| Compound | Space group | System | Method | Atomic volume [Å³ per atom] |
|---|---|---|---|---|
| V3IrO6 | No. 160 | biaxially strained by -1.5% in the (0001) plane | PET-OMAD-S (machine-learned potential) | 20.0 |